Computed values

Lu4N2O3 in C2/m, on the lattice of La4N2O3 by PBEsol => lowest zone-center optical phonon frequency (negative if imaginary) -120.7 cm⁻¹, ε∞ (isotropic average) 5.135, orientationally averaged refractive index in the long-wavelength limit 2.266
ordered FeSi0.75Ge0.25 in Im-3m, no. 229 by vdW-DF2 => S-wave velocity of the polycrystalline material 2.830 km s⁻¹, Debye temperature ΘD from the average sound velocity 418.5 K